Relaxed structures from a DFT study of Si on As's site at the Al core of the 30° Shockley partial in AlAs (F-43m)

They can include metastable forms and reference structures, such as a clean host or a free molecule. Learned potentials proposed many of the starting structures, and made any amorphous part.

The defect in the perfect supercell (Al288As287Si, charge -1), relaxed in r2SCAN:
576
Lattice="20.8685 -19.675 0 20.8685 19.675 0 0 0 16.0646" pbc="T T T"
As 20.869 -17.215 0
Al 23.186 -16.396 0
As 16.23 -13.936 0
As 23.187 -13.936 0
Al 18.548 -13.117 0
Al 25.506 -13.115 0
As 11.593 -10.657 0
As 18.549 -10.657 0
As 25.506 -10.657 0
Al 13.912 -9.838 0
Al 20.868 -9.837 0
Al 27.826 -9.834 -0.002
As 13.912 -7.378 0
As 20.868 -7.378 0
As 27.827 -7.377 0
Al 9.274 -6.558 0
Al 16.231 -6.559 0
Al 23.188 -6.558 0
As 9.275 -4.098 0
As 16.23 -4.099 0
As 23.186 -4.099 0
As 30.141 -4.092 0.01
Al 4.636 -3.279 0
Al 11.593 -3.278 0
Al 18.55 -3.28 0
Al 25.508 -3.282 -0.001
As 4.638 -0.819 0
As 11.594 -0.819 0
As 18.55 -0.821 0
As 25.508 -0.821 0
As 32.455 -0.819 0.012
As 39.42 -0.821 -0.001
Al 6.955 0.001 0
Al 13.913 0.001 0
Al 20.87 -0.001 -0.001
As 6.956 2.46 0
As 13.913 2.459 0
As 20.869 2.459 0
As 27.826 2.458 0
As 34.78 2.457 0
Al 9.275 3.281 0
Al 16.232 3.28 0
Al 23.189 3.278 -0.001
Al 30.146 3.277 -0.001
Al 37.096 3.276 -0.002
As 9.275 5.738 0
As 16.232 5.737 0
As 23.187 5.738 0
As 30.142 5.74 0
Al 11.594 6.563 0
Al 18.549 6.561 0
Al 25.506 6.558 -0.001
Al 32.462 6.557 0
As 11.595 9.017 -0.002
As 18.548 9.019 -0.001
As 25.506 9.018 0
Al 13.916 9.842 0.005
Al 20.866 9.84 0
Al 27.824 9.838 0
As 20.867 12.298 -0.001
As 27.824 12.298 0
Al 16.218 13.126 0.001
Al 23.184 13.117 0
As 23.189 15.577 0
Al 18.547 16.391 0.006
Al 20.864 19.673 0.001
Al 19.705 -16.399 2.007
As 19.708 -13.937 2.008
As 26.666 -13.935 2.008
Al 15.07 -13.118 2.008
Al 22.026 -13.117 2.008
As 15.071 -10.657 2.008
As 22.027 -10.658 2.008
As 28.986 -10.655 2.007
Al 10.434 -9.837 2.008
Al 17.389 -9.838 2.008
Al 24.347 -9.837 2.008
Al 31.307 -9.828 2.004
As 10.434 -7.377 2.008
As 17.39 -7.378 2.008
As 24.346 -7.378 2.008
As 31.306 -7.373 2.003
Al 12.752 -6.558 2.008
Al 19.709 -6.559 2.008
Al 26.668 -6.557 2.006
Al 33.63 -6.549 1.997
As 5.798 -4.098 2.008
As 12.753 -4.098 2.008
As 19.708 -4.099 2.008
As 26.658 -4.098 2.012
As 33.613 -4.093 2.012
Al 8.115 -3.278 2.008
Al 15.071 -3.279 2.008
Al 22.028 -3.28 2.007
Al 28.982 -3.284 2.003
Al 35.934 -3.291 1.998
As 1.161 -0.819 2.008
As 8.116 -0.819 2.008
As 15.072 -0.82 2.008
As 22.029 -0.82 2.008
As 28.984 -0.82 2.01
As 35.936 -0.825 2.003
Al 3.477 0.001 2.008
Al 10.434 0.001 2.008
Al 17.391 0 2.007
Al 24.35 -0.002 2.007
Al 31.305 0.004 2.004
Al 38.252 -0.007 2.005
As 3.479 2.46 2.008
As 10.435 2.46 2.008
As 17.391 2.458 2.008
As 24.347 2.459 2.007
As 31.299 2.467 2.012
As 38.257 2.457 2.007
Al 5.797 3.281 2.008
Al 12.754 3.281 2.008
Al 19.71 3.28 2.007
Al 26.668 3.277 2.007
Al 33.621 3.277 2.006
As 12.754 5.738 2.008
As 19.709 5.738 2.007
As 26.665 5.738 2.008
As 33.62 5.739 2.009
Al 8.117 6.563 2.007
Al 15.074 6.557 2.01
Al 22.028 6.559 2.007
Al 28.984 6.559 2.007
As 15.075 9.01 2.011
As 22.028 9.018 2.007
As 28.983 9.019 2.008
Al 17.389 9.841 2.009
Al 24.345 9.838 2.007
As 17.39 12.297 2.006
As 24.346 12.298 2.007
Al 19.706 13.117 2.009
Al 26.664 13.118 2.008
As 19.718 15.576 2.012
Al 22.03 16.395 2.01
As 20.868 -17.216 4.016
Al 23.185 -16.396 4.016
As 16.23 -13.938 4.016
As 23.187 -13.936 4.016
Al 18.548 -13.119 4.016
Al 25.506 -13.115 4.016
As 11.593 -10.656 4.016
As 18.549 -10.658 4.016
As 25.507 -10.656 4.016
Al 13.911 -9.838 4.016
Al 20.868 -9.838 4.016
Al 27.827 -9.834 4.015
As 13.911 -7.378 4.016
As 20.868 -7.379 4.016
As 27.827 -7.376 4.015
Al 9.274 -6.557 4.016
Al 16.23 -6.559 4.016
Al 23.188 -6.559 4.016
Al 30.15 -6.555 4.011
As 9.276 -4.098 4.016
As 16.23 -4.099 4.016
As 23.183 -4.099 4.017
As 30.142 -4.096 4.016
As 37.099 -4.099 4.014
Al 4.639 -3.278 4.017
Al 11.594 -3.278 4.016
Al 18.549 -3.28 4.015
Al 25.503 -3.28 4.017
Al 32.469 -3.284 4.013
As 4.638 -0.819 4.016
As 11.594 -0.819 4.016
As 18.55 -0.821 4.015
As 25.505 -0.819 4.017
As 32.459 -0.82 4.016
As 39.417 -0.821 4.015
Al 6.956 0.002 4.016
Al 13.913 0.001 4.016
Al 20.87 -0.001 4.015
Al 27.827 -0.002 4.015
Al 34.779 -0.008 4.011
As 6.957 2.461 4.016
As 13.913 2.459 4.016
As 20.869 2.459 4.015
As 27.824 2.46 4.017
As 34.779 2.457 4.015
Al 9.276 3.282 4.016
Al 16.233 3.278 4.017
Al 23.188 3.279 4.015
Al 30.143 3.282 4.017
Al 37.097 3.275 4.015
As 9.276 5.74 4.016
As 16.233 5.735 4.018
As 23.187 5.738 4.015
As 30.141 5.743 4.018
Al 11.595 6.563 4.016
Al 18.551 6.559 4.016
Al 25.506 6.558 4.015
Al 32.461 6.558 4.016
As 11.595 9.02 4.015
As 18.551 9.017 4.016
As 25.506 9.018 4.015
Al 13.915 9.842 4.015
Al 20.868 9.838 4.016
Al 27.824 9.839 4.015
As 13.912 12.297 4.014
As 20.87 12.296 4.016
As 27.824 12.299 4.016
Al 16.23 13.117 4.014
Al 23.186 13.117 4.016
As 23.192 15.576 4.018
Al 18.547 16.392 4.015
Al 20.865 19.672 4.016
Al 19.706 -16.399 6.024
As 19.708 -13.938 6.024
As 26.666 -13.935 6.024
Al 15.07 -13.119 6.024
Al 22.027 -13.117 6.024
As 15.07 -10.658 6.024
As 22.028 -10.657 6.024
As 28.986 -10.655 6.024
Al 10.433 -9.837 6.024
Al 17.389 -9.839 6.024
Al 24.348 -9.836 6.024
As 10.434 -7.377 6.024
As 17.389 -7.379 6.024
As 24.347 -7.377 6.024
As 31.304 -7.375 6.024
Al 12.752 -6.558 6.024
Al 19.708 -6.559 6.024
Al 26.669 -6.557 6.024
Al 33.627 -6.557 6.024
As 5.8 -4.098 6.024
As 12.753 -4.098 6.024
As 19.705 -4.1 6.024
As 26.664 -4.098 6.024
As 33.62 -4.098 6.024
Al 8.117 -3.278 6.024
Al 15.072 -3.279 6.024
Al 22.024 -3.28 6.024
Al 28.987 -3.281 6.024
Al 35.94 -3.284 6.024
As 1.159 -0.82 6.024
As 8.117 -0.818 6.024
As 15.072 -0.82 6.024
As 22.027 -0.82 6.024
As 28.983 -0.819 6.024
As 35.938 -0.822 6.024
Al 3.476 0 6.024
Al 10.435 0.002 6.024
Al 17.392 -0.002 6.024
Al 24.347 0 6.024
Al 31.305 -0.002 6.024
Al 38.255 -0.005 6.024
As 3.478 2.46 6.024
As 10.435 2.461 6.024
As 17.392 2.456 6.024
As 24.346 2.46 6.024
As 31.3 2.46 6.024
As 38.257 2.457 6.024
Al 5.796 3.281 6.024
Al 12.754 3.282 6.024
Al 19.711 3.279 6.024
Al 26.666 3.279 6.024
Al 33.621 3.275 6.024
As 12.754 5.74 6.024
As 19.711 5.737 6.024
As 26.664 5.74 6.024
As 33.62 5.737 6.024
Al 8.117 6.562 6.024
Al 15.074 6.56 6.024
Al 22.029 6.558 6.024
Al 28.982 6.562 6.024
As 15.073 9.017 6.024
As 22.029 9.017 6.024
As 28.982 9.022 6.024
Al 10.438 9.843 6.024
Al 17.391 9.839 6.024
Al 24.347 9.838 6.024
As 17.391 12.297 6.024
As 24.348 12.297 6.024
Al 19.708 13.116 6.024
Al 26.665 13.118 6.024
As 19.71 15.576 6.024
Al 22.026 16.395 6.024
As 20.867 -17.217 8.032
Al 23.185 -16.396 8.032
As 16.23 -13.938 8.032
As 23.187 -13.936 8.032
Al 18.548 -13.119 8.032
Al 25.506 -13.115 8.032
As 11.593 -10.656 8.032
As 18.549 -10.658 8.032
As 25.507 -10.656 8.032
Al 13.911 -9.838 8.032
Al 20.868 -9.838 8.032
Al 27.827 -9.834 8.033
As 13.911 -7.378 8.032
As 20.868 -7.379 8.032
As 27.827 -7.376 8.033
Al 9.274 -6.557 8.032
Al 16.23 -6.559 8.032
Al 23.188 -6.559 8.032
Al 30.15 -6.555 8.037
As 9.276 -4.098 8.033
As 16.23 -4.099 8.032
As 23.182 -4.099 8.03
As 30.142 -4.096 8.032
As 37.099 -4.099 8.035
Al 4.639 -3.278 8.031
Al 11.594 -3.278 8.032
Al 18.549 -3.28 8.033
Al 25.503 -3.28 8.031
Al 32.469 -3.284 8.034
As 4.638 -0.819 8.032
As 11.594 -0.819 8.032
As 18.55 -0.821 8.033
As 25.505 -0.819 8.031
As 32.459 -0.82 8.032
As 39.416 -0.821 8.034
Al 6.956 0.002 8.032
Al 13.913 0.001 8.032
Al 20.87 -0.001 8.033
Al 27.827 -0.002 8.033
Al 34.779 -0.008 8.037
As 6.957 2.461 8.032
As 13.913 2.459 8.032
As 20.869 2.459 8.033
As 27.823 2.46 8.031
As 34.779 2.457 8.033
Al 9.276 3.282 8.032
Al 16.233 3.278 8.031
Al 23.189 3.279 8.033
Al 30.143 3.282 8.031
Al 37.097 3.275 8.033
As 9.276 5.74 8.032
As 16.233 5.735 8.03
As 23.188 5.738 8.033
As 30.141 5.743 8.031
Al 11.595 6.563 8.033
Al 18.551 6.559 8.032
Al 25.506 6.558 8.033
Al 32.461 6.558 8.032
As 11.595 9.02 8.033
As 18.551 9.017 8.032
As 25.506 9.018 8.033
Al 13.915 9.841 8.033
Al 20.868 9.838 8.032
Al 27.824 9.839 8.033
As 13.912 12.297 8.034
As 20.87 12.296 8.032
As 27.825 12.299 8.033
Al 16.23 13.117 8.034
Al 23.186 13.117 8.032
As 23.192 15.576 8.03
Al 18.547 16.392 8.033
Al 20.864 19.672 8.033
Al 19.705 -16.399 10.041
As 19.708 -13.938 10.04
As 26.666 -13.935 10.04
Al 15.07 -13.118 10.04
Al 22.026 -13.117 10.04
As 15.071 -10.657 10.04
As 22.027 -10.658 10.04
As 28.986 -10.655 10.041
Al 10.434 -9.837 10.04
Al 17.389 -9.838 10.04
Al 24.347 -9.837 10.04
Al 31.307 -9.828 10.044
As 10.434 -7.377 10.04
As 17.39 -7.378 10.04
As 24.346 -7.378 10.04
As 31.306 -7.373 10.045
Al 12.752 -6.558 10.04
Al 19.709 -6.559 10.04
Al 26.668 -6.557 10.042
As 5.798 -4.098 10.04
As 12.753 -4.098 10.04
As 19.708 -4.099 10.04
As 26.657 -4.098 10.035
As 33.612 -4.093 10.035
Al 8.115 -3.278 10.04
Al 15.071 -3.279 10.04
Al 22.028 -3.28 10.041
Al 28.981 -3.283 10.044
As 1.161 -0.819 10.04
As 8.116 -0.819 10.04
As 15.072 -0.82 10.04
As 22.029 -0.82 10.04
As 28.984 -0.82 10.038
As 35.936 -0.825 10.045
Al 3.477 0.001 10.04
Al 10.434 0.001 10.04
Al 17.391 0 10.04
Al 24.35 -0.002 10.041
Al 31.306 0.004 10.044
Al 38.251 -0.007 10.044
As 3.479 2.46 10.04
As 10.435 2.46 10.04
As 17.391 2.458 10.04
As 24.347 2.459 10.04
As 31.299 2.467 10.036
As 38.257 2.456 10.041
Al 5.797 3.281 10.04
Al 12.754 3.281 10.04
Al 19.71 3.28 10.041
Al 26.668 3.277 10.041
Al 33.621 3.277 10.042
As 12.754 5.738 10.04
As 19.709 5.738 10.041
As 26.665 5.738 10.04
As 33.62 5.739 10.04
Al 8.117 6.563 10.041
Al 15.074 6.557 10.038
Al 22.028 6.559 10.041
Al 28.984 6.559 10.041
As 15.075 9.01 10.037
As 22.028 9.018 10.041
As 28.983 9.019 10.04
Al 17.389 9.841 10.039
Al 24.345 9.838 10.041
As 17.39 12.297 10.042
As 24.346 12.298 10.041
Al 19.706 13.117 10.04
Al 26.664 13.118 10.041
As 19.718 15.576 10.037
Al 22.03 16.395 10.038
Al 33.631 -6.549 10.052
Al 35.933 -3.291 10.052
As 20.869 -17.215 12.048
Al 23.185 -16.396 12.048
As 16.23 -13.936 12.048
As 23.187 -13.936 12.048
Al 18.548 -13.118 12.048
Al 25.505 -13.115 12.048
As 11.593 -10.657 12.048
As 18.549 -10.657 12.048
As 25.506 -10.657 12.048
Al 13.912 -9.838 12.048
Al 20.868 -9.838 12.048
Al 27.826 -9.834 12.049
As 13.912 -7.378 12.048
As 20.868 -7.378 12.048
As 27.827 -7.377 12.048
Al 9.274 -6.558 12.048
Al 16.231 -6.559 12.048
Al 23.188 -6.558 12.048
As 9.275 -4.098 12.048
As 16.23 -4.099 12.048
As 23.186 -4.099 12.048
As 30.141 -4.092 12.036
Al 4.636 -3.279 12.048
Al 11.593 -3.278 12.048
Al 18.55 -3.28 12.048
Al 25.509 -3.282 12.049
As 4.638 -0.819 12.048
As 11.594 -0.819 12.048
As 18.55 -0.821 12.048
As 25.508 -0.821 12.048
As 32.454 -0.819 12.037
As 39.42 -0.821 12.05
Al 6.955 0.001 12.048
Al 13.913 0.001 12.048
Al 20.87 -0.001 12.048
As 6.956 2.46 12.048
As 13.913 2.459 12.048
As 20.869 2.459 12.048
As 27.826 2.458 12.048
As 34.78 2.457 12.048
Al 9.275 3.281 12.048
Al 16.232 3.28 12.048
Al 23.189 3.278 12.049
Al 30.146 3.278 12.049
Al 37.096 3.276 12.05
As 9.275 5.738 12.048
As 16.232 5.737 12.048
As 23.187 5.738 12.049
As 30.142 5.74 12.048
Al 11.594 6.563 12.048
Al 18.549 6.561 12.048
Al 25.506 6.558 12.049
Al 32.462 6.557 12.049
As 11.595 9.017 12.049
As 18.548 9.019 12.049
As 25.506 9.018 12.049
Al 13.916 9.841 12.043
Al 20.866 9.84 12.048
Al 27.824 9.838 12.048
As 20.867 12.298 12.049
As 27.824 12.298 12.048
Al 16.218 13.126 12.047
Al 23.184 13.117 12.048
As 23.189 15.577 12.048
Al 18.547 16.391 12.043
Al 20.864 19.673 12.048
Al 30.15 -6.548 12.06
As 37.111 -4.093 12.052
Al 32.49 -3.298 12.096
Al 27.832 -0.005 12.051
Al 34.773 -0.01 12.06
As 13.911 12.283 12.052
Al 19.709 -16.393 14.056
As 19.711 -13.933 14.056
As 26.663 -13.939 14.056
Al 15.07 -13.118 14.056
Al 22.028 -13.115 14.056
As 15.071 -10.657 14.056
As 22.028 -10.656 14.056
As 28.98 -10.664 14.056
Al 10.434 -9.837 14.056
Al 17.39 -9.838 14.056
Al 24.348 -9.836 14.056
Al 31.297 -9.832 14.056
As 10.434 -7.377 14.056
As 17.39 -7.378 14.056
As 24.347 -7.377 14.056
As 31.307 -7.39 14.056
Al 12.752 -6.558 14.056
Al 19.709 -6.559 14.056
Al 26.669 -6.557 14.056
Al 33.622 -6.499 14.055
As 5.798 -4.098 14.056
As 12.753 -4.098 14.056
As 19.708 -4.099 14.056
As 26.667 -4.098 14.056
Si 33.622 -4.098 14.056
Al 8.115 -3.278 14.056
Al 15.072 -3.279 14.056
Al 22.029 -3.28 14.056
Al 28.998 -3.29 14.056
Al 35.886 -3.3 14.057
As 1.159 -0.82 14.056
As 8.116 -0.819 14.056
As 15.072 -0.82 14.056
As 22.029 -0.82 14.056
As 28.99 -0.824 14.056
As 35.953 -0.82 14.056
Al 3.475 -0.001 14.056
Al 10.434 0.002 14.056
Al 17.392 0 14.056
Al 24.351 -0.002 14.056
Al 31.317 -0.009 14.057
Al 38.253 0.004 14.056
As 3.477 2.459 14.056
As 10.435 2.46 14.056
As 17.391 2.458 14.056
As 24.348 2.458 14.056
As 31.302 2.458 14.056
As 38.264 2.466 14.056
Al 5.795 3.279 14.056
Al 12.754 3.282 14.056
Al 19.71 3.28 14.056
Al 26.669 3.277 14.056
Al 33.621 3.275 14.056
As 12.754 5.739 14.056
As 19.709 5.739 14.056
As 26.666 5.738 14.056
As 33.621 5.738 14.056
Al 8.113 6.557 14.056
Al 15.073 6.562 14.056
Al 22.028 6.559 14.056
Al 28.984 6.558 14.056
As 15.07 9.016 14.056
As 22.027 9.018 14.056
As 28.983 9.019 14.056
Al 17.385 9.845 14.056
Al 24.345 9.838 14.056
As 17.384 12.301 14.056
As 24.346 12.298 14.056
Al 19.7 13.119 14.056
Al 26.663 13.118 14.056
As 19.71 15.578 14.057
Al 22.024 16.395 14.056
Al 32.49 -3.298 16.015
Al 30.15 -6.548 16.053
As 37.112 -4.093 16.061
Al 27.832 -0.005 16.062
Al 34.774 -0.01 16.053
As 13.911 12.285 16.06
